Computed values

* Sr3ZnPb2Sn (Imm2): DFT-r2SCAN formation energy from the elements -0.63 eV atom⁻¹
* Sc2GaO4 (P21/c, monoclinic): DFT-r2SCAN formation energy from the elements -3.18 eV atom⁻¹
* VMnAu (P4/nmm, tetragonal): DFT-PBEsol formation energy from the elements -0.01 eV atom⁻¹
* B5C36N5 (Cm): DFT-r2SCAN formation energy from the elements -0.27 eV atom⁻¹
* Hf2Mn3Si (R-3m, rhombohedral): DFT-r2SCAN formation energy from the elements -0.40 eV atom⁻¹
* MgNiFeSnSe4 (P63mc, hexagonal): HSE06+D3 formation energy from the elements -0.80 eV atom⁻¹
* NiPd4Hg3 (P4/mmm, tetragonal): DFT-r2SCAN formation energy from the elements -0.15 eV atom⁻¹
* Hf3P4 (P4/mmm, tetragonal): r2SCAN+rVV10 formation energy from the elements -1.20 eV atom⁻¹
* YCu3Sb3 (Pmn21, orthorhombic): r2SCAN+rVV10 formation energy from the elements -0.39 eV atom⁻¹
* WTe (P63/m, hexagonal), no spin: r2SCAN+rVV10 formation energy from the elements -0.03 eV atom⁻¹
* LuNiO2 (P21/m, monoclinic): r2SCANh formation energy from the elements -2.60 eV atom⁻¹
* BaCu3NbO5 (C2/m, monoclinic): DFT-r2SCAN formation energy from the elements -1.88 eV atom⁻¹
* Al4As2Se3 (P21): r2SCAN+rVV10 formation energy from the elements -0.81 eV atom⁻¹
* MnCoAl2 (R-3m, rhombohedral): DFT-r2SCAN formation energy from the elements -0.16 eV atom⁻¹
* Be2InSi2N5 (P21, monoclinic): DFT-r2SCAN formation energy from the elements -1.06 eV atom⁻¹
* TlCuFe2Se2S2 (Pm, monoclinic): DFT-r2SCAN formation energy from the elements -0.47 eV atom⁻¹
* La2Mg3N4 (P21/m, monoclinic): DFT-r2SCAN formation energy from the elements -1.18 eV atom⁻¹
* LiCa6Ni3O12 (C2, monoclinic): DFT-r2SCAN formation energy from the elements -2.33 eV atom⁻¹
* thiospinel zinc thiochromite: DFT-r2SCAN formation energy from the elements -1.07 eV atom⁻¹
* ZnFe2GeN4 (Pc, monoclinic): DFT-r2SCAN formation energy from the elements -0.19 eV atom⁻¹
* ZnSb2 (P-3m1, trigonal): r2SCAN+D4 formation energy from the elements 0.00 eV atom⁻¹
* CaGaSb2 (R-3m, rhombohedral): DFT-r2SCAN formation energy from the elements -0.34 eV atom⁻¹
* CaIn2TiO6 (R3, rhombohedral): DFT-r2SCAN formation energy from the elements -2.56 eV atom⁻¹
* Mg6Bi3As (R-3, rhombohedral): DFT-r2SCAN formation energy from the elements -0.40 eV atom⁻¹